| compound | space group | case | functional | remark | result |
|---|---|---|---|---|---|
| Ag4IrPtNi2Al8 | #42 | - | DFT (PBEsol) | - | volume 14.7 Å³/atom |
| NdCuCoP2 | #119 | - | PET-OMat-S (machine-learned potential) | - | bulk modulus 110 GPa |
| Fe2Ir | #63 | - | DFT (r2SCAN) | not the ground state | density of states within about 0.2 eV of the Fermi level 1.515 states/eV per atom; spin polarisation near the Fermi level -13.82 %; largest spin moment on one atom 2.606 μB |
| MnAl | #221 | moments aligned ↑↑↓↓ | DFT (PBEsol) | - | volume 12.4 Å³/atom |